Simulation summary

CaB2Se6 (Cmce) by r²SCAN+rVV10 -> number of electrons in occupied 2p states per B atom 2.4, number of electrons in occupied 4p states per Se atom 4.3, barycentre of the filled part of the Se 4p band referenced to the valence band edge E$_{v}$ -3.19 eV
Y$_{4}$CNS$_{2}$ (P2/m) by r²SCAN -> worst-axis ρ$_{0λ}$ 24.5 ×10⁻¹⁶ Ω m²
C$_{9}$H$_{7}$ClO$_{2}$ (P2$_{1}$/c) by r²SCAN with spin–orbit coupling -> valence-band spin splitting 0.00 meV, k-linear spin-splitting coefficient of the valence band 0.00 eV Å, conduction-band spin splitting 0.00 meV, CB spin-splitting coefficient α 0.00 eV Å
HfNi$_{2}$Si$_{3}$ (I4/mmm) by r²SCAN -> formation enthalpy -0.66 eV atom⁻¹
La$_{3}$SbO$_{7}$ (Cmcm) by r²SCAN shifted to the HSE06 gap -> refractive index along the a axis at 589 nm 1.99, refractive index along the b axis at 589 nm 2.01, refractive index along the c axis at 589 nm 2.01
FrBiPo2 (R-3m) by r²SCAN+rVV10 shifted to the HSE06 gap -> n$_{∞}$ 3.78, electronic part of the relative permittivity (ε$_{el}$) 14.3, index of refraction at 589 nm 4.63, Δn(λ → ∞) 0.562, refractive-index anisotropy at 589 nm 0.374, optical absorption edge at 1 μm⁻¹ (direct transitions only) 1.01 eV
Rb$_{3}$ReH$_{8}$ (I-42m) by r²SCAN -> electron density-of-states effective mass 0.95 m_e, electron effective density of states (Nc) at room temperature 2.3e+19 per cm³, splitting between the lowest and second-lowest conduction bands 0.52 eV, hole effective mass m$_{h}$* 13 m_e, m$_{dh}$* 20 m_e, effective density of states at the valence band edge at room temperature 2.3e+21 per cm³
Y2Pt9In (P4/mmm) by r²SCAN -> number of electrons in occupied 4d states per Y atom 2.2, occupied Y 4d band center relative to the Fermi level -3.35 eV, number of electrons in occupied 5d states per Pt atom 9.0, occupied Pt 5d band center relative to the Fermi level -3.05 eV, number of electrons in occupied 5s states per In atom 1.2, occupied In 5s band center relative to the Fermi level -6.22 eV
SrMgPd2In4 (Amm2) by r²SCAN -> formation enthalpy -0.55 eV atom⁻¹
ScTi$_{2}$Rh$_{3}$ (P4/mmm) by r²SCAN -> V$_{zz}$(Sc) -2.46 ×10²¹ V/m², Sc quadrupolar asymmetry parameter η$_{Q}$ 0.00, Sc quadrupolar coupling magnitude 13.1 MHz, max. NQR freq. (Sc) 2.81 MHz, V$_{zz}$(Ti) 0.13 ×10²¹ V/m², Ti quadrupolar asymmetry parameter η$_{Q}$ 0.00
CaAg$_{3}$O$_{4}$ (Pm-3n) by r²SCAN -> average Bader charge of Ag 0.85 e, average Bader charge of Ca 1.63 e, average Bader charge of O -1.04 e
Fr$_{2}$TiAs$_{2}$ (Ibam) by r²SCAN+rVV10 -> V$_{zz}$(As) 9.48 ×10²¹ V/m², As quadrupolar asymmetry parameter η$_{Q}$ 0.29, As quadrupolar coupling magnitude 71.3 MHz, max. NQR freq. (As) 36.1 MHz
LiSrP (P63/mmc) by r²SCAN -> m$_{n}$* parallel to the (001) plane 0.38 m_e, electron m* (∥ c) 1.1 m_e
Rb$_{2}$PuI$_{2}$Cl$_{4}$ (C2/m) by r²SCAN+rVV10 -> E above hull 55 meV/atom, atomisation energy per atom 3.50 eV atom⁻¹, calculated density 4.23 g cm⁻³, formation enthalpy with spin-orbit coupling -2.003 eV atom⁻¹
CsPbSbBr$_{6}$ (P312) by r²SCAN+rVV10 shifted to the HSE06 gap -> RI at 589 nm (polarization ⊥ c) 2.14, refractive index along the c axis at 589 nm 2.12
AgPuTe$_{2}$ (P-42$_{1}$m) by r²SCAN+rVV10 shifted to the HSE06 gap -> RI at 589 nm (polarization ⊥ c) 3.30, refractive index along the c axis at 589 nm 2.88
KBiCrCl$_{6}$ (C2/c) by r²SCAN+U+rVV10 -> shortest Cr–Cl bond length 2.41 Å, shortest Bi–Cl bond length 2.63 Å, shortest K–Cl bond length 3.06 Å
Mn4Ni15Zn (P4/mmm) by r²SCAN -> formation enthalpy -0.18 eV atom⁻¹
La2Cu4AsP3 (P-4m2) by r²SCAN -> second-order elastic constant C$_{11}$ 153 GPa, second-order elastic constant C$_{12}$ 82.8 GPa, second-order elastic constant C$_{13}$ 82.8 GPa, second-order elastic constant C$_{33}$ 168 GPa, second-order elastic constant C$_{44}$ 62.8 GPa, second-order elastic constant C$_{66}$ 29.7 GPa
Ruddlesden-Popper distrontium stannate (I4/mmm) by r²SCAN shifted to the HSE06 gap -> RI at 589 nm (polarization ⊥ c) 1.87, refractive index along the c axis at 589 nm 1.90
Y3Au3Al8 (C2/m) by r²SCAN (remark: metallic, and in good metals electrons carry most of the heat) -> B/G ratio 2.01, longitudinal speed of sound 4.95 km s⁻¹, transverse sound velocity 2.71 km s⁻¹, average speed of sound 3.02 km s⁻¹, characteristic Debye temperature Θ 337 K, glass limit of κ$_{lat}$ 0.81 W m-1 K-1
ZnSb$_{2}$Te (R3m) by r²SCAN+rVV10 -> dE_g/dP -4.0 meV/GPa, theoretical volume deformation potential of the band gap a$_{V}$ 0.13 eV, theoretical logarithmic volume derivative of the minimum direct bandgap -1.94 eV, K 33.2 GPa
Pt$_{5}$CdP (P4/mmm) by r²SCAN -> shortest Pt–P bond length 2.43 Å, shortest Pt–Cd bond length 2.78 Å
Ce$_{2}$UNpN$_{6}$ (P2$_{1}$/c) by r²SCAN -> magnetization M 0.30 μ_B/atom